Calculations on Ir5CuZn6 in Cmmm with r²SCAN yield a states at the Fermi level of 0.49 per eV per atom. With r²SCAN, we obtain for CaPt₈Y₃ in P3m1, #156 a states at the Fermi level of 0.54 per eV per atom. Calculations on NiO₂Rh in Pmmm, #47 with r²SCAN+U yield a states at the Fermi level of 0.44 per eV per atom. Calculations on Ir₃MnP₄Y₂ in P4̄m2, #115 with r²SCAN yield a states at the Fermi level of 0.32 per eV per atom.